DFT results

crystal  space group  functional  remark  result
Al3N2As  No. 36  MACE-MPA-0 (machine-learned potential)  -  G_VRH 57.77 GPa; Young's modulus E in the Hill approximation 153.0 GPa; max. Γ phonon freq. (computed cell) 634.5 cm⁻¹; ν_H 0.325; v_L (polycrystal) 7.753 km/s; polycrystalline transverse sound velocity 3.951 km/s
PdPt2Pb7  No. 42  PET-OMAD-S (machine-learned potential)  -  G_VRH 11.75 GPa; Young's modulus E in the Hill approximation 33.34 GPa; max. Γ phonon freq. (computed cell) 127.0 cm⁻¹; ν_H 0.419; v_L (polycrystal) 2.541 km/s; polycrystalline transverse sound velocity 0.949 km/s
SrCa3Pt  No. 221  MACE-MPA-0 (machine-learned potential)  -  G_VRH 14.36 GPa; Young's modulus E in the Hill approximation 36.80 GPa; C11 56.00 GPa; C12 14.16 GPa; C44 11.11 GPa; ν_H 0.282
Ti2MoGa2  No. 127  SevenNet-0 (machine-learned potential)  doubtful: the cell is unstable against strain in DFT  G_VRH 43.98 GPa; Young's modulus E in the Hill approximation 120.2 GPa; C11 217.4 GPa; C12 145.2 GPa; C13 124.5 GPa; C33 161.3 GPa
Zn8Se4Te3S  No. 160  Stillinger-Weber (force field)  -  G_VRH 34.06 GPa; Young's modulus E in the Hill approximation 89.59 GPa; C11 138.0 GPa; C12 63.33 GPa; C13 50.83 GPa; C33 124.5 GPa
In3GaPSb3  R3m  MACE-MPA-0 (machine-learned potential)  -  G_VRH 20.12 GPa; Young's modulus E in the Hill approximation 52.75 GPa; C11 79.94 GPa; C12 32.99 GPa; C13 26.97 GPa; C33 85.07 GPa
Ti7Sn4  No. 166  PET-OMAD-S (machine-learned potential)  -  G_VRH 36.60 GPa; Young's modulus E in the Hill approximation 98.68 GPa; ν_H 0.348; v_L (polycrystal) 4.862 km/s; polycrystalline transverse sound velocity 2.346 km/s; θ_D from the mean sound velocity 297.5 K
K3H2Cl  No. 164  DFT (PBEsol)  -  G_VRH 9.89 GPa; Young's modulus E in the Hill approximation 24.33 GPa; C11 26.68 GPa; C12 8.71 GPa; C13 9.39 GPa; C33 26.64 GPa
Sc2Ni3Ge  No. 194  PET-OMat-S (machine-learned potential)  -  G_VRH 65.60 GPa; Young's modulus E in the Hill approximation 168.8 GPa; C11 237.2 GPa; C12 71.68 GPa; C13 77.81 GPa; C33 258.2 GPa
Mg3HgSe2Te2  No. 38  DFT (PBEsol)  -  G_VRH 13.08 GPa; Young's modulus E in the Hill approximation 35.57 GPa; ν_H 0.360; v_L (polycrystal) 3.550 km/s; polycrystalline transverse sound velocity 1.661 km/s; θ_D from the mean sound velocity 179.1 K
LaScZnIn  No. 131  PET-OMat-S (machine-learned potential)  -  G_VRH 17.34 GPa; Young's modulus E in the Hill approximation 46.75 GPa; C11 96.35 GPa; C12 13.91 GPa; C13 47.23 GPa; C33 54.34 GPa
Zr2TiCo6P6  No. 69  SevenNet-0 (machine-learned potential)  -  G_VRH 37.32 GPa; Young's modulus E in the Hill approximation 103.9 GPa; max. Γ phonon freq. (computed cell) 461.2 cm⁻¹; enthalpy of mixing ΔH_mix from the I4/mmm end members ZrCo2P2 and TiCo2P2 4.639 meV atom⁻¹; ν_H 0.392; v_L (polycrystal) 5.606 km/s
Sc4TaN5  No. 71  MACE-MPA-0 (machine-learned potential)  -  G_VRH 169.0 GPa; Young's modulus E in the Hill approximation 408.7 GPa; ν_H 0.209; v_L (polycrystal) 8.459 km/s; polycrystalline transverse sound velocity 5.131 km/s; θ_D from the mean sound velocity 755.8 K
SrFeRuO6  No. 149  DFT (PBEsol)  doubtful  G_VRH 44.16 GPa; Young's modulus E in the Hill approximation 116.4 GPa; largest on-site spin moment 1.732 μB; enthalpy of mixing ΔH_mix from the P-31m end members SrRu2O6 and SrFe2O6 -28.80 meV atom⁻¹; ν_H 0.319; v_L (polycrystal) 5.820 km/s
BaCa3Sr4Cd8  No. 160  DFT (PBEsol)  -  G_VRH 9.93 GPa; Young's modulus E in the Hill approximation 25.42 GPa; C11 48.84 GPa; C12 17.78 GPa; C13 15.22 GPa; C33 15.34 GPa
Co2NiCu  No. 119  EAM (force field)  -  G_VRH 68.63 GPa; Young's modulus E in the Hill approximation 181.0 GPa; C11 214.8 GPa; C12 142.3 GPa; C13 142.6 GPa; C33 214.1 GPa
Mg3ZnCd6S2Te8  No. 1  PET-MAD-S 1.6 (machine-learned potential)  -  G_VRH 14.81 GPa; Young's modulus E in the Hill approximation 39.66 GPa; max. Γ phonon freq. (computed cell) 333.7 cm⁻¹; enthalpy of mixing ΔH_mix from the Imm2 end members Mg2Cd3STe4 and Zn2Cd3STe4 0.842 meV atom⁻¹; ν_H 0.339; v_L (polycrystal) 3.494 km/s
Rb2PdCl3I  Amm2  DFT (PBEsol)  -  G_VRH 6.82 GPa; Young's modulus E in the Hill approximation 17.09 GPa; ν_H 0.252; v_L (polycrystal) 2.404 km/s; polycrystalline transverse sound velocity 1.383 km/s
Ag3TeS3  P21/m  PET-OMat-S (machine-learned potential)  -  G_VRH 6.89 GPa; Young's modulus E in the Hill approximation 19.15 GPa; ν_H 0.391; v_L (polycrystal) 2.654 km/s; polycrystalline transverse sound velocity 1.125 km/s; θ_D from the mean sound velocity 131.5 K
LiZrCu2Au2  No. 44  MACE-MPA-0 (machine-learned potential)  -  G_VRH 35.45 GPa; Young's modulus E in the Hill approximation 96.21 GPa; max. Γ phonon freq. (computed cell) 307.4 cm⁻¹; ν_H 0.357; v_L (polycrystal) 3.923 km/s; polycrystalline transverse sound velocity 1.851 km/s
TiIrO4  No. 109  SevenNet-0 (machine-learned potential)  -  G_VRH 60.87 GPa; Young's modulus E in the Hill approximation 167.2 GPa; C11 398.7 GPa; C12 54.43 GPa; C13 190.9 GPa; C33 312.7 GPa
WFe2Ni  No. 119  SevenNet-l3i5 (machine-learned potential)  -  G_VRH 83.52 GPa; Young's modulus E in the Hill approximation 228.2 GPa; C11 308.1 GPa; C12 260.2 GPa; C13 265.9 GPa; C33 389.0 GPa
LuScO2  No. 166  DFT (PBEsol)  -  G_VRH 58.67 GPa; Young's modulus E in the Hill approximation 152.9 GPa; C11 192.2 GPa; C12 68.40 GPa; C13 97.18 GPa; C33 294.0 GPa
Pd4Au2Cu5  No. 12  EAM (force field)  -  G_VRH 37.38 GPa; Young's modulus E in the Hill approximation 103.3 GPa; ν_H 0.382; v_L (polycrystal) 3.994 km/s; polycrystalline transverse sound velocity 1.743 km/s; θ_D from the mean sound velocity 243.4 K